Calculated properties

When H_i near Al<sub>2</sub>O<sub>3</sub>/In-terminated InP(001) (1.5 Å into the InP from interface 2, the lower cation-terminated (001) face of InP against Al2O3, bonded to 1 P at charge +1, bonded to 2 In at charge -1) is calculated with TASK (remark: one site in one model; the same calculation in HSE06 missed its lab check), the transition level above valence band of InP (+1/-1) is 1.41 eV.